Formula, Symmetry, Functional, Remark, Result
RbCdTlCl6, P312, DFT-HSE06, -, density 3.443 g/cc; average nearest-neighbor distance 2.690 angstrom; lattice parameter a 6.838 angstrom; lattice parameter c 7.326 angstrom; average Rb-site bond length (6 nearest neighbors) 3.348 angstrom
monoclinic MgHgZn₂Te₂Se₂, C2, DFT-HSE06, -, bulk modulus 48 GPa
rhombohedral Na₂CoSnI₆, R3, DFT-r2SCAN, doubtful, c33 27.18 GPa; c44 8.46 GPa; Poisson's ratio from the Hill-averaged bulk and shear moduli 0.324; polycrystalline P-wave velocity 2.530 km s⁻¹; polycrystalline transverse sound velocity 1.291 km s⁻¹; elastic-constant Debye temperature TD 130.1 K
Ba2Li2CoO2Se2, I4/mmm, PBEsol+DMFT, -, calculated band gap Eg 2.19 eV